Simulation summary

[HISS] NaGaAs [C2/m], (001) surface, 7.1 Å film: E_vac − E_VBM = 3.4 eV
[PET-OMAD-S (machine-learned potential)] IrPt3Ge4 [Pm], neutral Ge vacancy (next to 2 Ge, 1 Ir and 5 Pt), 32-atom cell, from the pure elements: E_form = 2.0 eV
[r²SCAN] tetragonal Al2CuFeIr2Ti2 [P-4m2, tetragonal], Au_Cu, 1 in every 4 substituted: lattice parameter along the a axis = 4.263 Å, c = 6.095 Å, average distance from the impurity site to the 8 nearest atoms = 2.692 Å, change in cell volume per atom = 2.384 %
[HSE06] orthorhombic CuPt [Pmc21, orthorhombic], (110) facet, slab thickness = 11.4 Å: WF = 4.9 eV
[HISS] rhombohedral AlMg2Pd4Y [R-3m, rhombohedral]: N(E) within ~0.2 eV of EF = 0.312 states/eV per atom
[PBEsol] cubic Ba2P [Fd-3m, cubic]: Hill shear modulus = 7.00 GPa, E_Hill = 18.19 GPa, elastic stiffness c11 = 21.44 GPa, elastic stiffness c12 = 11.85 GPa, elastic stiffness c44 = 9.03 GPa, Poisson's ratio (Hill) = 0.298
[PBEsol] cubic Fe2InNb [Fm-3m, cubic]: N(E) within ~0.4 eV of EF = 0.586 states/eV per atom
[HSE06] monoclinic Ga6HfNb4Ti [C2/m, monoclinic]: volume = 16 Å3/atom
[TM] Sn2S3Te [Pmc21], sheet, 1 layer (remark: doubtful): E_vac − E_VBM = 5.6 eV
[HSE06] VPd2Ag [P4/mmm], (110) surface, 9.8 Å film: WF = 4.4 eV
[MVS] Pd6Ge2S [P-62m]: N(E) within ~0.2 eV of EF = 0.361 states/eV per atom
[r²SCAN] tetragonal LiO4RbW [I-4, tetragonal], V_O^0, 28-atom supercell: mean outward displacement of first-shell atoms from the defect site = -0.095 Å, maximum host-atom displacement = 0.966 Å
[vdW-DF-C09] tetragonal CaNb2O6Sr [I-42m, tetragonal], (100) facet, slab thickness = 11.2 Å (remark: doubtful: it includes the strain energy of another functional's geometry): specific surface energy = 1.6 J/m2
[PET-OMat-S (machine-learned potential)] orthorhombic Ag5Au6Ge [Immm, orthorhombic], (001) facet, slab thickness = 18.3 Å: specific surface energy = 0.9 J/m2
[PBEsol] cubic HfMgPdPt [F-43m, cubic]: N(E) within ~0.2 eV of EF = 0.532 states/eV per atom, ⟨vF⟩ = 6.099 10⁵ m/s, Hill shear modulus = 44.14 GPa, E_Hill = 121.1 GPa, elastic stiffness c11 = 187.4 GPa, elastic stiffness c12 = 142.2 GPa
[MACE-MPA-0 (machine-learned potential)] hexagonal AgPd5Sn3 [P63/mcm, hexagonal] (remark: without LO-TO splitting): highest optical phonon frequency at Γ = 186 1/cm
[r2SCAN+SOC] monoclinic Ru6Si5Ti [C2/m, monoclinic], V_Ru^0 (next to 6 Ru, 7 Si and 1 Ti), 36-atom cell, μi = μi(pure element) (remark: doubtful: it includes the strain energy of another functional's geometry): E_form = 2.1 eV
[HSE06] monoclinic HfNb2Sn [P21/m, monoclinic], (100) facet, slab thickness = 4.2 Å: WF = 3.9 eV
[HSE06] Ta2CoNi5Al4 [I4/mmm]: volume = 12 Å3/atom
[HSE06] trigonal Al2C4Ta5Ti [P-3m1, trigonal]: K0 = 235 GPa
[PBEsol] orthorhombic Bi3InS2SeTe3 [Imm2, orthorhombic]: N(E) within ~0.4 eV of EF = 0.480 states/eV per atom
[mTASK] zinc-blende OZn, Pd_Zn, 1 in every 16 substituted: cell spin magnetic moment = 2 μB, maximum site-projected spin moment = 1.220 μB
[vdW-DF-cx] monoclinic HfO4V [C2/m, monoclinic]: net magnetic moment μ = 0.2 μB/atom
[HSE06] La6PS5 [C2/m], (010) surface, 12.4 Å film (remark: doubtful): N(E) within ~0.2 eV of EF = 0.315 states/eV per atom